DFT results

According to hybrid DFT (HSE06), zirconium disulfide(100) surface [P21/m] (9.6 Å film) has a surface energy of 0.17 J/m2.

According to M05, the point defect Re_Mg in wolframite-type magnesium molybdate (1 in 4) has a net spin moment of the cell of 3 μB and a largest spin moment on one atom of 2.317 μB.